Calculated properties

| Formula | Symmetry | System | Theory | Isotropic ¹⁴N hfcc [MHz] | Dipolar hyperfine coupling T of ¹⁴N (A∥ = A_iso + 2T) [MHz] | e²Qq/h (¹⁴N) [MHz] | EFG asymmetry parameter η | Integrated spin magnetization in the atom's Voronoi volume [electrons] | net s-electron spin within the atom's projector augmented-wave sphere [electrons] |
|---|---|---|---|---|---|---|---|---|---|
| BN | F-43m | Si on B's site next to a vacancy of B, charge -1, spin 1/2, about Cs symmetry, nucleus: N with 4 B at 1.56 to 1.59 Å, 2.43 Å from the atom with the most spin | DFT-HSE06 | 8.81 | 2.71 | 0.14 | 0.08 | 0.042 | 0.004 |
| wurtzite aluminium nitride | - | B_Al-Mg_Al complex, charge 0, spin 1/2, about Cs symmetry, nucleus: N with 3 Al at 1.89 to 1.90 Å, with the most spin | DFT-HSE06 | 25.0 | 37.2 | 5.79 | 0.04 | 0.823 | 0.019 |